DFT results

Q: What does DFT-PBEsol give for a (10$\bar{1}$0) slab of trigonal MoN$_2$Ta [P$\bar{3}$m1, #164] (5.0 Å film)?
A: The work function Φ is 4.69 eV.

Q: What does DFT (LDA) give for the (001) surface of MoAl12 [Im-3] (11.4 Å film)?
A: The work function Φ is 4.00 eV.